DFT results

Mg8PdCu2 in Immm by DFT-r2SCAN -> volume 18.4 Å³ per atom
InGa5 in Immm by DFT-r2SCAN -> volume 20.2 Å³ per atom
Ca3Mg in P4/mmm by DFT-r2SCAN -> volume 37.4 Å³ per atom
Ca2Ag2US6 in C2/m by r2SCAN+rVV10 -> volume 23.7 Å³ per atom